Computed values

CoCu5Sn6 in P-3m1, -1% uniaxial strain along [1-100] by PET-OMat-S (machine-learned potential) -> strain energy 0.397 meV atom⁻¹, longitudinal stress in uniaxial tension (+) or compression (−) -0.668 GPa
orthorhombic Ni4Pd4PtFe3 in Pmm2 by MACE-MPA-0 (machine-learned potential) -> lowest optical phonon frequency at Γ (imaginary shown as negative) 78.29 cm^-1
monoclinic W4S5Se3 in Cm, Cm configuration, 35% heteroatomic pairs by PBE+D3(BJ) -> mean atomic volume 18.3 Å3/atom
WMo3N4 in P63mc by r2SCAN -> unit-cell edge length a 5.727 Å, c lattice constant 5.666 Å, crystal density 10.89 g/cc, mean NN distance 2.141 Å, shortest bond length from Mo to its first coordination sphere 2.167 Å, maximum first-shell Mo–neighbour separation r_max 2.216 Å
Sn2Sc2S5, two-dimensional structure by r2SCAN -> E_vac − E_CBM 5.44 eV
K2AgTaS4 in Fddd by r2SCAN -> harmonic mean of the directional hole effective masses 1.397 m0
Dy2Hf2O7 in Fd-3m, +1.5% uniaxial strain along [110] by PET-OMat-S (machine-learned potential) -> mean atomic volume 13.2 Å3/atom
orthorhombic NbTa2CN2 in Imm2 by PBE -> mean atomic volume 11.8 Å3/atom